DFT results

TcPdO4 (space group P21/c, No. 14); DFT-r2SCAN; average distance from the Tc site to its 6 nearest neighbors: 1.936 Å
Tc3Si2Te6 (space group P-31c, No. 163); DFT-r2SCAN (remark: doubtful: a missing or small moment may come from starting with too little spin, or none); average distance from the Tc site to its 6 nearest neighbors: 2.702 Å